DFT results

r2SCAN+U predicts that Fe4NiCdO8 (R3m) has an E_form of -1.55 eV/atom.

DFT (PBE) gives TlCs2I3 (Cmc2_1) an E_form of -1.23 eV/atom.

r2SCAN+U predicts that vanadium(IV) oxide (P4/nmm) has an E_form of -2.34 eV/atom. When VO2 (alpha, P21/c) is measured, the formation enthalpy is -2.4653 eV/atom (298 K).

DFT (r2SCAN) gives LiAgTa2O6 (I4/mmm) an E_form of -2.56 eV/atom.

DFT (r2SCAN) gives AuNa2As (F-43m) an E_form of -0.38 eV/atom.

DFT (r2SCAN) predicts that Au2KAs4 (I4/mmm) has an E_form of -0.14 eV/atom.

r2SCAN+rVV10 gives ZrAg2Tl2Se4 (C2/m) an E_form of -0.73 eV/atom.

r2SCAN+D3 predicts that YSb3F12 (R3m) has an E_form of -2.93 eV/atom.

r2SCAN+rVV10 predicts that SrIn2Ta2O7 (I4/mmm) has an E_form of -2.62 eV/atom.

r2SCAN+rVV10 predicts that K2MgSiS4 (I-42m) has an E_form of -1.38 eV/atom.

DFT (r2SCAN) gives Au2Pt3Ca5 (Cmcm) an E_form of -0.93 eV/atom.

r2SCAN+rVV10 gives CaBaCs2Cl6 (Fm-3m) an E_form of -2.66 eV/atom.

r2SCAN+U+rVV10 predicts that MoGaO3 (R-3) has an E_form of -2.05 eV/atom.

r2SCAN+U gives Cr2Li3O5 (P-1) an E_form of -2.29 eV/atom.

DFT (r2SCAN) gives NbKF5 (C2/c) an E_form of -3.25 eV/atom.

DFT (PBE) predicts that SrSiO3 (Cm) has an E_form of -2.97 eV/atom. Measurements on SrSiO3 (C2/c) find a formation enthalpy of -1601 kJ/mol (298 K).

DFT (PBE) predicts that AgBrCl2 (P4_2/m) (NSP calculation) has an E_form of -0.27 eV/atom.

r2SCAN+rVV10 gives CsSiCl3 (R3m) an E_form of -1.52 eV/atom.

DFT (r2SCAN) gives Mn3Mg2Li2As4 (I-42m) an E_form of -0.66 eV/atom.

r2SCAN+rVV10 gives MnFeNi2Sb2 (P-4m2) an E_form of -0.23 eV/atom.

r2SCANh gives alpha-plumbous fluoride an E_form of -2.56 eV/atom. Experimentally, it has a formation enthalpy of -666 kJ/mol (PbCl2 type).

r2SCAN+rVV10 gives thallium gallium ditelluride (I4/mcm) an E_form of -0.44 eV/atom.

DFT (PBE) gives Cr2NiSi6 (C222) an E_form of -0.16 eV/atom.

DFT (r2SCAN) predicts that BeU2Si4B3 (Pmm2) has an E_form of -0.24 eV/atom.